Computed values

Calculations on the reaction PH2(tBu) → C4H10P* + H* (by P-H scission, with the H going to the surface's O, opening one of the surface's Si-O bonds; PH2(tBu) = (tert-butyl)phosphine) on methylated amorphous SiO$_2$ with 2.8 Si-CH$_3$/nm² and 1.4 OH/nm² (model of SiOCH) (supercell area of 1.45 nm²) with optB88-vdW//r2SCAN+rVV10 (remark: r2SCAN+rVV10 missed its lab check on barriers; one patch of a glass that a learned potential made; the slab may have a lower form) yield an activation barrier relative to the adsorbed state of 3.01 eV and a transition-state energy referenced to the reactants at infinite separation of 2.19 eV.

With rev-vdW-DF2//r2SCAN+rVV10, we obtain for the etch step (*Si)GeI3 → *SiI + GeI2(g) (GeI2 leaving) on (111) surface of silicon with every outermost atom terminated by a single hydrogen atom (in-plane cell area of 1.15 nm²) (remark: r2SCAN+rVV10 missed its lab check on barriers) an activation barrier of 0.79 eV.